Simulation summary

HSE06 gives K2S2O5 (P21/m) a calculated widest band gap in the vicinity of the Fermi level of 4.746 eV and a calculated ε(lowest unoccupied) − ε(highest occupied) of 4.746 eV. PBEsol gives Ba<sub>8</sub>Te<sub>4</sub>PS<sub>15</sub> (Cm) a calculated ε(lowest unoccupied) − ε(highest occupied) of 0.044 eV.